Calculated properties

CdCu<sub>2</sub>GeS<sub>3</sub>Te (space group Cm, monoclinic) was studied in evGW0@r2SCAN, where its computed band-gap energy equals 0.83 eV.
Within mBEEF, CuGaHg<sub>2</sub>Se<sub>4</sub> (space group Ama2, orthorhombic) (remark: doubtful: it includes the strain energy of another functional's geometry) is found to have an E<sub>f</sub> of -0.34 eV/atom.
Within PBEsol+SOC, ZrWCoSi2 (space group I-4m2) (+3% biaxial strain in the (001) plane) is found to have a DOS near E<sub>F</sub> (about ±0.2 eV) of 1.014 states/eV per atom, a max. atomic spin moment m<sub>s</sub> of 0.592 μ_B and a largest single-atom μ<sub>orb</sub> (magnitude) of 0.023 μ_B.
Within MACE-MPA-0 (machine-learned potential), Ga6N2P3As (space group P3m1) is found to have a shear modulus (VRH average) of 35.88 GPa, an isotropic Young's modulus in the Voigt–Reuss–Hill (VRH) scheme of 93.54 GPa, a C11 of 127.0 GPa, a C12 of 58.98 GPa, a C13 of 47.17 GPa and a C33 of 154.1 GPa.
HfSe<sub>8</sub>Sn<sub>2</sub>Zr (space group P-1, triclinic) was studied in r2SCAN+D3(BJ) (remark: doubtful: the average over energy may be far from the value at the Fermi level itself, and can even change the other way), where its DOS near E<sub>F</sub> (about ±0.4 eV) equals 0.236 states/eV per atom.
Within hybrid DFT (HSE06), Al<sub>9</sub>In<sub>3</sub>N<sub>2</sub> (space group P-3m1, trigonal) (on the lattice of Sc9In3N2) is found to have a DOS near E<sub>F</sub> (about ±0.4 eV) of 0.319 states/eV per atom.
C12Cl8AuN5O3 (space group C2) was studied in r2SCAN+D3(BJ) (remark: doubtful: it includes the strain energy of another functional's geometry), where its E<sub>f</sub> equals 0.00 eV/atom.
CuPd<sub>2</sub>Sn (space group P4/mmm, tetragonal) (at 4 GPa) was studied in optPBE-vdW, where its volume per atom equals 15.6 Å³ per atom.
Within optB88-vdW, L12 Fe<sub>3</sub>Pt (space group Pm-3m, cubic) (+1.5% uniaxial strain along [110]) (remark: doubtful: the cells may differ in a second way, such as a distortion that only some of them made, so their differences needn't come from the stated change) is found to have a DOS near E<sub>F</sub> (about ±0.2 eV) of 1.088 states/eV per atom.
beta-oxygen (space group R-3m, rhombohedral) (-2% biaxial strain in the (0001) plane) was studied in rVV10, where its m<sub>e</sub>* equals 2.85 m_0.
Measurements on unstrained K2MnF4 (tetragonal, I4/mmm) find an ordered moment of 4.5 μB (for Mn, neutron diffraction). potassium tetrafluoromanganate(II) (space group Fmmm, orthorhombic) (on the lattice of Rb2MnF4) was studied in DFT (LDA), where its max. atomic spin moment m<sub>s</sub> equals 4.791 μ_B.
Within DFT-PBEsol, CoNi<sub>4</sub> (space group I4/m, tetragonal) is found to have an E<sub>f</sub> of 0.00 eV/atom.
Within hybrid DFT (HSE06), MgZn2Te3 (space group Cc) is found to have an E<sub>f</sub> of -0.74 eV/atom.
Ti6C3N2 (space group C2/m) was studied in DFT-PBEsol, where its volume per atom equals 10.6 Å³ per atom.
Within HSEsol, Rh5GaP (space group P4/mmm) is found to have a lowest zone-center optical phonon frequency (negative if imaginary) of 108.9 cm-1.
Ag<sub>3</sub>Au<sub>4</sub> (space group Immm, orthorhombic) was studied in DFT-PBEsol, where its θ<sub>D</sub> from the mean sound velocity equals 191.1 K.
Within SG4, Au<sub>3</sub>Ba<sub>8</sub>Cu<sub>3</sub>Zn<sub>2</sub> (space group P1, triclinic) (remark: doubtful: it includes the strain energy of another functional's geometry) is found to have an E<sub>f</sub> of -0.23 eV/atom.
Within HSE06+D3, TlGaCl6 (space group C2) is found to have a mass density of 3.810 g/cc, a mean nearest-neighbour distance of 2.402 Å, a length of lattice vector a of 6.365 Å, a b of 11.01 Å, a cell parameter along the c axis of 6.405 Å and a lattice angle β of the conventional cell of 109.0 deg.
Within hybrid DFT (HSE06), AsSe<sub>4</sub>Tl<sub>3</sub>Zn (space group P1, triclinic) (-1% biaxial strain in the (001) plane) is found to have a computed direct gap E<sub>g</sub>,dir of 0.742 eV, a strain energy of 1.062 meV/atom and an average in-plane stress (tensile positive) of -0.550 GPa.
C<sub>22</sub>H<sub>10</sub>Cl<sub>4</sub>N<sub>2</sub> (space group P-1, triclinic) was studied in optB88-vdW (remark: doubtful), where its reciprocal of the direction-averaged inverse hole effective mass equals 3.737 m_0.
Within MACE-MPA-0 (machine-learned potential), La2Au2AlInGa4 (space group Pmm2) is found to have a shear modulus (VRH average) of 32.99 GPa, an isotropic Young's modulus in the Voigt–Reuss–Hill (VRH) scheme of 86.24 GPa, a polycrystalline Poisson's ratio ν (Hill average) of 0.307, a longitudinal wave speed c<sub>L</sub> in a polycrystal of 3.779 km s⁻¹, a shear sound speed (polycrystalline) of 1.994 km s⁻¹ and a θ<sub>D</sub> from the mean sound velocity of 237.3 K.
Within DFT (r2SCAN), La<sub>3</sub>O<sub>9</sub>ScY<sub>2</sub> (space group P3m1, trigonal) is found to have a volume per atom of 14.6 Å³ per atom.
Ir<sub>3</sub>PtSi<sub>4</sub>Zr<sub>2</sub> (space group P-4m2, tetragonal) was studied in hybrid DFT (HSE06), where its volume per atom equals 15.6 Å³ per atom.
Within hybrid DFT (HSE06), Cd4HgTe2Se3 (space group Cm) (+1.5% biaxial strain in the (100) plane) is found to have a computed band-gap energy of 0.47 eV.